Calculated properties

[DFT (PBEsol)] Ta₅Pd₂ (I4/mmm, no. 139) (remark: without LO-TO splitting): ω_max(Γ) = 189 cm^-1